At the DFT (PBEsol) level, Sb2Se [No. 12] shows a V/N of 30.2 A^3/atom.
According to DFT (PBEsol), Al3Pt5 [No. 65] has a V/N of 14.4 A^3/atom.